DFT results

revPBE run on Cu3Au-type Ir3Sc finished: elastic constant C44 = 160.7 GPa, Poisson's ratio (Hill average) = 0.296, longitudinal speed of sound in a polycrystal = 4.795 km/s, transverse speed of sound in a polycrystal = 2.581 km/s, elastic Debye temperature = 344.0 K
r²SCAN run on B13C2 (R-3m), -0.75% biaxial strain in the (10-10) plane finished: density of states within about 0.4 eV of the Fermi level = 0.194 states/eV per atom, energy relative to the unstrained cell = 1.526 meV/atom, mean in-plane stress, positive in tension = -4.180 GPa